First-principles data

Task: estimate the HSE06 on r2SCAN geometries result for an O atom (of a hydroxyl; neighbours Ga at 1.81 Å (which has 4 O), Zn at 1.98 Å (4 O); H at 0.966 Å; 0.97 Å from the defect) at interstitial H (charge +1; as a hydroxyl; nearest metals Ga at 2.4 Å, Zn at 2.6 Å, Ga at 3.2 Å, In at 3.2 Å and Ga at 3.4 Å) in low-density a-InGaZnO4 model with ρ = 4.75 g·cm⁻³ (remark: such values missed their lab check; a learned potential made the glass; includes a lasting rearrangement of the glass; the sign means little, as η is near 1).
Answer: C_Q(¹⁷O) 7.59 MHz and ηQ 0.92

Q: What does LAK on r2SCAN geometries give for an O atom (bonded to 2 In, 1 Ga and 1 Zn; to 2 In and 1 Ga without the defect; 3.25 Å from the defect) at interstitial H (charge -1; as a hydroxyl; nearest metals In at 2.5 Å, Zn at 2.6 Å, Ga at 2.6 Å, In at 2.6 Å and In at 3.0 Å) in a-InGaZnO (In:Ga:Zn = 2:1:1) (remark: such values missed their lab check; a learned potential made the glass; it may ionize in a larger cell; metals trap two of the electrons, and in HSE06 such forms are almost never as stable as charge +1; includes a lasting rearrangement of the glass)?
A: The C_Q(¹⁷O) is -1.56 MHz.

Q: What does r2SCAN meta-GGA give for an O atom (bonded to 3 In and 1 Zn; 3.01 Å from the defect) at an O vacancy (charge 0; the missing O was bonded to 1 In and 3 Zn; nearest metals Zn at 1.4 Å, Zn at 1.8 Å, Zn at 1.9 Å, In at 2.3 Å and Zn at 3.0 Å) in amorphous In-Zn-O with In:Zn = 1:1 (remark: such values missed their lab check; a learned potential made the glass)?
A: The C_Q(¹⁷O) is 2.29 MHz and the ηQ is 0.47.

Q: What does r2SCAN meta-GGA give for an O atom (bonded to 2 In and 2 Zn; 3.38 Å from the defect) at interstitial H (charge -1; as H on metal; nearest metals Zn at 1.6 Å, In at 2.1 Å, In at 2.9 Å, In at 3.0 Å and In at 3.1 Å) in a-InGaZnO (In:Ga:Zn = 4:2:3) (remark: such values missed their lab check; a learned potential made the glass; usually not the lowest form at this charge)?
A: The C_Q(¹⁷O) is -1.66 MHz and the ηQ is 0.88.